## a-InGaZnO4 (low density, 5.24 g/cc), O atom (neighbours Ga at 1.85 Å (which has 4 O), Zn at 1.94 Å (4 O), In at 2.15 Å (4 O); 2.47 Å from the defect) at an O vacancy (charge +2; the missing O was bonded to 1 In, 1 Ga and 1 Zn; nearest metals In at 2.3 Å, Zn at 2.4 Å, Ga at 2.8 Å, In at 3.1 Å and Ga at 3.4 Å)
r²SCAN with half a core hole results
remark: such values missed their lab check; a learned potential made the glass
O K-edge absorption onset shift relative to the same atom without the defect: -0.34 eV
shift of the intensity-weighted mean energy of the O K-edge absorption vs. the same atom with the defect absent: -0.14 eV